Compound & Space group & System & Functional & Remark & Result \\
\hline
the intermediate in the aqueous cleavage of the Si-H bond of SiH(SiH3)F-H (a cluster model of silicon) by F⁻ & - & 3 further explicit waters, etchant at 1 mol/L, associative path; at this point: adduct & ωB97M-V/SMD//B3LYP-D4 & - & Wiberg index of the scissile Si–H bond to the leaving group 0.90; central Si atomic charge (IAO) 0.95 e; IAO partial charge of the leaving hydrogen atom -0.20 e \\
Si(111):H with one H on every top-layer Si atom, plus 10.4 adsorbed H per nm² & - & reaction 1/2 H2(g) → H(surface), simulation cell with a 1.15 nm² cross-section parallel to the surface & rev-vdW-DF2//r²SCAN+rVV10 & r2SCAN+rVV10 missed its lab check on metals; a rebuilt layer, which a real surface needn't reach & interval-averaged reaction energy (coverage from 6.9/nm² to the current coverage) 0.10 eV \\
bixbyite indium oxide & - & Rh incorporated on the In sublattice (RhIn), charge +1, spin 1/2, on the In site with 6 O at a mean 2.18 Å, about Ci symmetry, nucleus: O with 4 In at 2.13 to 2.23 Å, 4.07 Å from the atom with the most spin, mean of 2 alike & PBEsol on HSE06 geometries & - & isotropic part of the ¹⁷O hyperfine tensor -1.84 MHz; axial component of the ¹⁷O hyperfine tensor, (A∥ − A$_{iso}$)/2 -2.81 MHz; nuclear quadrupole coupling constant of ¹⁷O -0.95 MHz; site spin magnetisation (Voronoi-cell integration) 0.017 electrons \\
cubic Y2O3 & Ia-3 & Al on Y's site next to F on O's site, charge -1, C1 symmetry & RPBE at r²SCAN's lattice & the structure may be metastable in r2SCAN & average distance between the defect Al atom and 3 neighboring O atoms 1.849 Å; average distance between the defect F atom and 2 neighboring Y atoms 2.285 Å \\
in-plane V_Se–V_Se complex in freestanding single-layer 2H-MoSe$_{2}$ & - & - & dielectric-dependent range-separated hybrid r²SCAN & a charge is only barely stable & most positive stable charge state 1 e \\
HBr-adsorbed a-InGaZnO$_{4}$ (6.0 HBr/nm², initially bare surface) & - & simulation cell with a 1.16 nm² cross-section parallel to the surface & r²SCAN+rVV10 & a rebuilt layer, which a real surface needn't reach; one patch of a glass that a learned potential made & broken backbonds per supercell 8 \\
reaction in which ClO⁻ in water oxidizes the silicon–silicon bond of the Si model cluster Si(SiH$_{3}$)$_{2}$F-SiH$_{3}$ & - & 3 additional explicit water molecules, 1 M etchant, stepwise oxidation & r²SCAN-D4/SMD//B3LYP-D4 & this method missed its lab check & complexation free energy at 25 °C (reactant complex minus separated reactants) 33.0 kJ/mol; Gibbs free energy change for forming the intermediate adduct from the separated reactants at 25 °C 4.4 kJ/mol; Gibbs energy of the second transition state relative to the separated reactants (Si-O forms, Si-Si breaks and O-Cl breaks, 25 °C) 5.5 kJ/mol; Gibbs free energy of the product complex relative to the separated reactants at 25 °C -469.7 kJ/mol \\
dissociation of adsorbed SiHCl$_{3}$ into adsorbed SiHCl$_{2}$ and adsorbed Cl on Si-terminated MnP-type RhSi(011) (axes b < a < c) precovered with 12.6 Si atoms/nm² & - & 1.58 nm² of surface per periodic cell & harmonic transition-state theory on rev-vdW-DF2 & this method missed its lab check on clean surfaces' barriers; the surface itself rearranges; the search may have missed a lower arrangement of the layer; the saddle is mainly another motion than the bond's breaking & log10 of the reverse reaction rate per site in s⁻¹ at unit coverages and 300 °C 1.6 \\